Simulation summary

crystal	system	functional	remark	result
polar orthorhombic (Pca21) HfO2 with Be on 3.12% of the cation sites and compensating vacancies on 1.56% of the O sites	stress-free, one quasi-random Hf31BeO63 cell	r2SCAN	not checked against measurements	calculated E$_g$ (counting any defect levels) 4.32 eV
parallel-stacked bilayer InSe in the AbbA BccB configuration	under a vertical pressure of 1 GPa, sites lettered from the bottom, anions in capitals	rev-vdW-DF2	not checked against measurements	calculated E$_g$ 0.89 eV
vacancy-compensated Ba-doped Pca2₁ ZrO$_2$, Ba on 3.12% of cation sites and vacancies on 1.56% of O sites	clamped to the polar phase's (111) plane at +1% biaxial strain, in its own lowest orientation, one quasi-random Zr31BaO63 cell	r²SCAN+rVV10	not checked against measurements	calculated E$_g$ (counting any defect levels) 4.21 eV
polar orthorhombic (Pca21) HfO2 with Sr on 3.12% of the cation sites and compensating vacancies on 1.56% of the O sites	clamped to the polar phase's (111) plane at +1% biaxial strain, in its own lowest orientation, one quasi-random Hf31SrO63 cell	HSE06 on r²SCAN+rVV10 geometries	not checked against measurements	calculated E$_g$ (counting any defect levels) 5.29 eV
a 5-layer stack of MoS2 in AbA BcB CbC BcB CaC stacking	sites lettered from the bottom, anions in capitals	r²SCAN+rVV10	not checked against measurements	calculated E$_g$ 1.09 eV
lutetium and tantalum co-doped o-Hf$_{0.5}$Zr$_{0.5}$O$_2$ (Pbcn), dopant contents 3.12% Lu and 3.12% Ta of cation sites	stress-free, one quasi-random Hf15Zr15LuTaO64 cell	HSE06 on r²SCAN+rVV10 geometries	not checked against measurements	calculated E$_g$ (counting any defect levels) 5.89 eV
o-ZrO$_2$ (Pca21) with 12.5 cation % Y filled layer by layer into adjacent cation planes stacked along [001] and compensating vacancies at 3.12% of the O positions	stress-free, Zr28Y4O62 cell	HSE06 on r²SCAN+rVV10 geometries	not checked against measurements; the polar phase is strongly distorted	calculated E$_g$ (counting any defect levels) 5.19 eV
Pca2₁ Hf$_{0.5}$Zr$_{0.5}$O$_2$	(111) film at -2% biaxial strain, one quasi-random Hf16Zr16O64 cell	HSE06 on r²SCAN+rVV10 geometries	not checked against measurements	calculated E$_g$ 5.73 eV